lanthanum tin phosphide (LaSn3P4) [Pm-3m, cubic] by SCAN (remark: doubtful: the cell and its end members may not have kept one structure) => ΔE_mix vs. Fm-3m SnP and Fm-3m LaP 112.4 meV/atom
lanthanum tin phosphide (LaSnP2) [P4/mmm, tetragonal] by PET-OMAD-S (machine-learned potential) (remark: doubtful: the cell and its end members may not have kept one structure) => ΔE_mix vs. Fm-3m SnP and Fm-3m LaP 89.99 meV/atom